{"compound": "Fm3̄m Ag(110)/Pnma PrScO₃(001) junction", "method": "r²SCAN+rVV10", "d_min (film–substrate) [Å]": 2.20, "interface dipole Δ [eV]": 0.426}